First-principles data

At the r²SCAN level, Y2Fe2Rh2IrB4 in Fmmm, #69 shows a nearest-neighbour Rh–B distance of 2.10 Å, a nearest-neighbour Fe–B distance of 2.13 Å, a nearest-neighbour Ir–B distance of 2.14 Å and a nearest-neighbour Y–Rh distance of 3.02 Å.
According to r²SCAN, Ti3TaC2As2 in P3m1, #156 has a nearest-neighbour Ti–C distance of 2.18 Å, a nearest-neighbour Ta–C distance of 2.21 Å and a nearest-neighbour Ti–As distance of 2.60 Å.
At the r²SCAN level, NaLiMnSe3 (sodium lithium manganese selenide) in P2_1/m, #11 shows a nearest-neighbour Li–Se distance of 2.43 Å, a nearest-neighbour Mn–Se distance of 2.50 Å and a nearest-neighbour Na–Se distance of 3.01 Å.
According to r²SCAN, BaIrSn intermetallic in C2/m, #12 has a nearest-neighbour Ir–Sn distance of 2.67 Å and a nearest-neighbour Ba–Ir distance of 3.00 Å.
At the r²SCAN+U+rVV10 level, V(NH3)3F3 in P2_1/c, #14 shows a nearest-neighbour N–H distance of 1.02 Å, a nearest-neighbour H–F distance of 1.86 Å and a nearest-neighbour V–F distance of 1.90 Å.
According to r²SCAN, Ru5PdAl6 in Immm has a nearest-neighbour Ru–Al distance of 2.55 Å and a nearest-neighbour Pd–Al distance of 2.63 Å.
At the r²SCAN level, Li4FeH6 (lithium iron hydride) in Im-3m, #229 shows a nearest-neighbour Fe–H distance of 1.60 Å and a nearest-neighbour Li–H distance of 2.03 Å.
According to r²SCAN, Zr6CrIn2 intermetallic in P-62m, #189 has a nearest-neighbour Zr–Cr distance of 2.72 Å and a nearest-neighbour Zr–In distance of 3.09 Å.
According to r²SCAN, Sr2CuZnO2Se2 in P3m1 has a nearest-neighbour Cu–O distance of 1.89 Å, a nearest-neighbour Zn–O distance of 1.89 Å, a nearest-neighbour Sr–O distance of 2.40 Å, a nearest-neighbour Cu–Se distance of 2.44 Å and a nearest-neighbour Zn–Se distance of 2.49 Å.
According to r²SCAN, Sc6TcO12 (scandium technetium oxide) in R-3, #148 has a nearest-neighbour Tc–O distance of 1.91 Å and a nearest-neighbour Sc–O distance of 2.03 Å.
At the r²SCAN+U+rVV10 level, C20H28MnNa2O26 in C2/m, #12 shows a nearest-neighbour H–O distance of 0.97 Å, a nearest-neighbour H–C distance of 1.08 Å, a nearest-neighbour C–O distance of 1.22 Å, a minimum C–C interatomic distance of 1.39 Å, a nearest-neighbour Mn–O distance of 2.12 Å and a nearest-neighbour Na–O distance of 2.29 Å.
At the r²SCAN level, RhCuZn2 intermetallic in Fm-3m, #225 shows a nearest-neighbour Cu–Zn distance of 2.56 Å and a nearest-neighbour Rh–Zn distance of 2.56 Å.
At the r²SCAN level, LaAgAs in P63/mmc shows a nearest-neighbour Ag–As distance of 2.56 Å and a nearest-neighbour La–As distance of 3.32 Å.
According to r²SCAN+U, Tl2NpI4Br2 in C2/m, #12 has a nearest-neighbour Np–Br distance of 2.74 Å, a nearest-neighbour Np–I distance of 3.01 Å and a nearest-neighbour Tl–Br distance of 3.45 Å.
At the r²SCAN+rVV10 level, Ge2Te2S in Cmc2_1, #36 shows a nearest-neighbour Ge–S distance of 2.34 Å and a nearest-neighbour Ge–Te distance of 2.79 Å.
At the r²SCAN+rVV10 level, RbCrP2Se2S5 in C2 shows a nearest-neighbour P–S distance of 2.02 Å, a nearest-neighbour P–Se distance of 2.18 Å, a nearest-neighbour Cr–S distance of 2.42 Å and a nearest-neighbour Rb–S distance of 3.36 Å.
According to r²SCAN, MgRu2O6 (magnesium ruthenium oxide) in P-31m, #162 has a nearest-neighbour Ru–O distance of 1.94 Å and a nearest-neighbour Mg–O distance of 2.13 Å.
At the r²SCAN+rVV10 level, Li2ZrI6 (lithium zirconium iodide) in R-3, #148 shows a nearest-neighbour Zr–I distance of 2.87 Å and a nearest-neighbour Li–I distance of 2.96 Å.
At the r²SCAN level, Zr3Fe2Si4 (zirconium iron silicide) in C2/m, #12 shows a nearest-neighbour Fe–Si distance of 2.26 Å and a nearest-neighbour Zr–Si distance of 2.75 Å.
At the r²SCAN level, CePd2Al8 intermetallic in C2/m, #12 shows a nearest-neighbour Pd–Al distance of 2.50 Å and a nearest-neighbour Ce–Al distance of 3.16 Å.
At the r²SCAN level, Rb2SrThO4 (rubidium strontium thorium oxide) in P2/m, #10 shows a nearest-neighbour Th–O distance of 2.28 Å, a nearest-neighbour Sr–O distance of 2.54 Å and a nearest-neighbour Rb–O distance of 2.89 Å.
According to r²SCAN, VPd8Zn2 intermetallic in C2/m, #12 has a nearest-neighbour Pd–Zn distance of 2.60 Å and a nearest-neighbour V–Pd distance of 2.64 Å.
According to r²SCAN, Ca3Rh7Ga2 intermetallic in R-3m, #166 has a nearest-neighbour Rh–Ga distance of 2.50 Å, a minimum Rh–Rh interatomic distance of 2.62 Å, a nearest-neighbour Ca–Rh distance of 3.07 Å and a nearest-neighbour Ca–Ga distance of 3.13 Å.
According to r²SCAN+rVV10, K2PtI2Br4 in I4/mmm has a nearest-neighbour Pt–Br distance of 2.48 Å, a nearest-neighbour Pt–I distance of 2.67 Å and a nearest-neighbour K–I distance of 3.70 Å.